GaIn2P2Sb [Cm, No. 8], (010)-oriented surface, d_slab = 4.2 Å; r2SCAN+SOC; electron affinity (EA) 3.53 eV
CaMg2MnSe4 [Fmmm, No. 69], neutral missing magnesium atom (v_Mg), 32 atoms/cell; DFT-PBEsol; theoretical energy gap between occupied and unoccupied states 0.054 eV